When an O atom (of a hydroxyl; neighbours In at 2.09 Å (which has 5 O), In at 2.40 Å (4 O), In at 2.49 Å (6 O); H at 0.982 Å; 0.98 Å from the defect) at interstitial H (charge -1; as a hydroxyl; nearest metals In at 2.7 Å, In at 2.8 Å, In at 2.9 Å, In at 3.0 Å and In at 3.1 Å) in In2O3 in the amorphous phase is calculated with r2SCAN (remark: not checked against measurements; a learned potential made the glass; it may ionize in a larger cell; metals trap two of the electrons, and in HSE06 such forms are almost never as stable as charge +1; without the cell's charged background, about 0.2 eV higher per unit of positive charge; with the core hole its sign may differ), the initial-state O 1s core-level binding energy shift relative to the O average in the defect-free film is 0.60 eV and the initial-state O 1s core-level binding energy shift relative to the same atom in the defect-free structure is 0.61 eV.
When an O atom (bonded to 3 In and 1 Zn; 2.58 Å from the defect) at an O vacancy holding one H (charge -1; as H on metal; the missing O was bonded to 2 In and 1 Zn; nearest metals In at 1.6 Å, In at 1.8 Å, Zn at 2.3 Å, In at 3.2 Å and In at 3.3 Å) in a-In-Zn-O (cation ratio In:Zn = 1:1) is calculated with r2SCAN (remark: not checked against measurements; a learned potential made the glass; the structure isn't a minimum in HSE06; it may ionize in a larger cell; metals trap two of the electrons, and in HSE06 such forms are almost never as stable as charge +1; without the cell's charged background, about 0.2 eV higher per unit of positive charge; with the core hole its sign may differ), the initial-state O 1s core-level binding energy shift relative to the O average in the defect-free film is -0.03 eV and the initial-state O 1s core-level binding energy shift relative to the same atom in the defect-free structure is -0.03 eV.
We ran r2SCAN on an O atom (bonded to 3 In; 3.90 Å from the defect) at interstitial H (charge -1; as H on metal; nearest metals In at 1.8 Å, In at 2.8 Å, Zn at 3.1 Å, Ga at 3.1 Å and Zn at 3.3 Å) in a-InGaZnO4 model prepared by cooling at 270 K/ps (remark: not checked against measurements; a learned potential made the glass; usually not the lowest form at this charge; without the cell's charged background, about 0.2 eV higher per unit of positive charge; with the core hole its sign may differ) and found that its initial-state O 1s core-level binding energy shift relative to the O average in the defect-free film is -0.40 eV and its initial-state O 1s core-level binding energy shift relative to the same atom in the defect-free structure is -0.38 eV.
When an O atom (bonded to 3 In and 1 Zn; 3.59 Å from the defect) at interstitial H (charge +1; as a hydroxyl; nearest metals In at 2.5 Å, In at 2.6 Å, Zn at 2.8 Å, In at 3.1 Å and Ga at 3.3 Å) in amorphous In-Ga-Zn oxide (In:Ga:Zn = 10:1:1) is calculated with r2SCAN (remark: not checked against measurements; a learned potential made the glass; without the cell's charged background, about 0.2 eV higher per unit of positive charge; with the core hole its sign may differ), the initial-state O 1s core-level binding energy shift relative to the O average in the defect-free film is 0.34 eV and the initial-state O 1s core-level binding energy shift relative to the same atom in the defect-free structure is 0.03 eV.
When an O atom (bonded to 4 Zn; 3.05 Å from the defect) at interstitial H (charge -1; as H on metal; nearest metals Zn at 1.6 Å, Zn at 1.7 Å, Zn at 2.7 Å, Zn at 2.8 Å and In at 2.8 Å) in a-In-Zn-O (cation ratio In:Zn = 1:5) is calculated with r2SCAN (remark: not checked against measurements; a learned potential made the glass; usually not the lowest form at this charge; without the cell's charged background, about 0.2 eV higher per unit of positive charge; with the core hole its sign may differ), the initial-state O 1s core-level binding energy shift relative to the O average in the defect-free film is -0.17 eV and the initial-state O 1s core-level binding energy shift relative to the same atom in the defect-free structure is -0.01 eV.
We ran r2SCAN on an O atom (bonded to 1 In and 2 Ga; 2.82 Å from the defect) at interstitial H (charge -1; as a hydroxyl; nearest metals Ga at 2.3 Å, In at 2.6 Å, In at 2.7 Å, Ga at 2.7 Å and In at 2.9 Å) in a-InGaZnO (In:Ga:Zn = 2:2:1) (remark: not checked against measurements; a learned potential made the glass; the structure isn't a minimum in HSE06; metals trap two of the electrons, and in HSE06 such forms are almost never as stable as charge +1; without the cell's charged background, about 0.2 eV higher per unit of positive charge; with the core hole its sign may differ) and found that its initial-state O 1s core-level binding energy shift relative to the O average in the defect-free film is 0.05 eV and its initial-state O 1s core-level binding energy shift relative to the same atom in the defect-free structure is -0.08 eV.
When an O atom (bonded to 1 In and 3 Zn; 3.61 Å from the defect) at an O vacancy (charge 0; the missing O was bonded to 2 In and 2 Zn; nearest metals In at 2.0 Å, Zn at 2.0 Å, Zn at 2.1 Å, In at 2.4 Å and Zn at 3.4 Å) in a-In-Zn-O (cation ratio In:Zn = 1:2) is calculated with r2SCAN (remark: not checked against measurements; a learned potential made the glass; it may ionize in a larger cell; with the core hole its sign may differ), the initial-state O 1s core-level binding energy shift relative to the O average in the defect-free film is 0.56 eV and the initial-state O 1s core-level binding energy shift relative to the same atom in the defect-free structure is 0.20 eV.
When an O atom (bonded to 2 Ga and 1 Zn; to 3 Ga and 1 Zn without the defect; 3.98 Å from the defect) at interstitial H (charge -1; as a hydroxyl; nearest metals Zn at 2.4 Å, Ga at 2.5 Å, Zn at 2.6 Å, Ga at 2.7 Å and Zn at 2.7 Å) in amorphous In-Ga-Zn oxide (In:Ga:Zn = 1:2:1) is calculated with r2SCAN (remark: not checked against measurements; a learned potential made the glass; it may ionize in a larger cell; metals trap two of the electrons, and in HSE06 such forms are almost never as stable as charge +1; without the cell's charged background, about 0.2 eV higher per unit of positive charge; with the core hole its sign may differ), the initial-state O 1s core-level binding energy shift relative to the O average in the defect-free film is 0.10 eV and the initial-state O 1s core-level binding energy shift relative to the same atom in the defect-free structure is -0.47 eV.